| compound | case | method | density of states within about 0.2 eV of the Fermi level [states/eV per atom] |
|---|---|---|---|
| Ti$_5$O$_2$ | (001) film, ca. 8 Å thick, outermost titanium exchanged for vanadium | DFT (r2SCAN) | 0.817 |